First-principles data

Formula; Symmetry; Case; Theory; E_CBM − E_VBM of the bands used (HSE06+SOC) [eV]
Bi4In2S9; P-3c1, #165; -; r²SCAN's bands fitted to HSE06's (with spin-orbit coupling); 0.85
Cd5TeS4; I-4m2; -; r²SCAN's bands fitted to HSE06's (with spin-orbit coupling); 1.21
cubic spinel AgIn5S8; F-43m, #216; -; r²SCAN's bands fitted to HSE06's (with spin-orbit coupling); 0.95
chalcopyrite CuBSe2; I-42d, #122; -; r²SCAN's bands fitted to HSE06's (with spin-orbit coupling); 2.35
IrTe6Br3; R-3c, #167; -; r²SCAN's bands fitted to HSE06's (with spin-orbit coupling); 1.33
BiSbTe3; P21/m, #11; temperature: 600, bands: hse06, carriers: electrons, doping: 19; r²SCAN's bands fitted to HSE06's (with spin-orbit coupling); 0.14
Bi4CdSe7; P-3m1, #164; -; r²SCAN's bands fitted to HSE06's (with spin-orbit coupling); 0.23
Cu2InAlSeS3; P1; -; r²SCAN's bands fitted to HSE06's (with spin-orbit coupling); 1.87
YVO4; I41/amd; temperature: 900, bands: hse06, carriers: electrons, doping: 19; r²SCAN's bands fitted to HSE06's (with spin-orbit coupling); 4.49
Li2SiS3; Cmc21, #36; -; r²SCAN's bands fitted to HSE06's (with spin-orbit coupling); 4.13
CaHfN2; R-3m, #166; -; r²SCAN's bands fitted to HSE06's (with spin-orbit coupling); 1.40
Sr3AlO4F; I4/mcm, #140; -; r²SCAN's bands fitted to HSE06's (with spin-orbit coupling); 5.92
half-Heusler ScNiBi; -; -; r²SCAN's bands fitted to HSE06's (with spin-orbit coupling); 0.19
Cu2ZnSiSe3S; P1, #1; temperature: 900, bands: hse06, carriers: holes, doping: 19; r²SCAN's bands fitted to HSE06's (with spin-orbit coupling); 2.11
chalcopyrite CdSnP2; I-42d, #122; -; r²SCAN's bands fitted to HSE06's (with spin-orbit coupling); 1.18
Cu2InAlSe4; I-4, #82; -; r²SCAN's bands fitted to HSE06's (with spin-orbit coupling); 1.46
BaHfN2; P4/nmm; -; r²SCAN's bands fitted to HSE06's (with spin-orbit coupling); 2.21
orthorhombic BaH2; -; -; r²SCAN's bands fitted to HSE06's (with spin-orbit coupling); 3.78
Na3P; P63/mmc, #194; -; r²SCAN's bands fitted to HSE06's (with spin-orbit coupling); 1.39
CdGeO3; C2/c; -; r²SCAN's bands fitted to HSE06's (with spin-orbit coupling); 3.26
SrCu2O2; I41/amd, #141; -; r²SCAN's bands fitted to HSE06's (with spin-orbit coupling); 3.07
sulvanite-type Cu3VSe4; -; -; r²SCAN's bands fitted to HSE06's (with spin-orbit coupling); 1.68
behierite (TaBO4); -; -; r²SCAN's bands fitted to HSE06's (with spin-orbit coupling); 5.25
YCu2ScTe4; P3m1; temperature: 300, bands: hse06, carriers: holes, doping: 19; r²SCAN's bands fitted to HSE06's (with spin-orbit coupling); 0.69
Cu2BeSiTe4; I-4, #82; temperature: 300, bands: hse06, carriers: holes, doping: 19; r²SCAN's bands fitted to HSE06's (with spin-orbit coupling); 1.18
SrCaP2; P-62m, #189; -; r²SCAN's bands fitted to HSE06's (with spin-orbit coupling); 1.11
Zn2GeSiAs4; I-4; -; r²SCAN's bands fitted to HSE06's (with spin-orbit coupling); 1.33
Li2SnS3; C2/c, #15; -; r²SCAN's bands fitted to HSE06's (with spin-orbit coupling); 2.32
BiRhTe; P213, #198; -; r²SCAN's bands fitted to HSE06's (with spin-orbit coupling); 0.28
Bi3InSe6; R3m, #160; -; r²SCAN's bands fitted to HSE06's (with spin-orbit coupling); 0.07
MgZn3S4; P-43m; -; r²SCAN's bands fitted to HSE06's (with spin-orbit coupling); 3.60
Mg3CdS4; P-43m, #215; -; r²SCAN's bands fitted to HSE06's (with spin-orbit coupling); 3.76